Computed values

When a Zn atom (bonded to 4 O at 1.90 to 2.19 Å) in InGaZnO4 in the amorphous state (defect-free, melt-quenched sample 2) is calculated with LAK on r2SCAN geometries (remark: such values missed their lab check; a learned potential made the glass), the quadrupole coupling C_Q of ⁶⁷Zn is -32.1 MHz.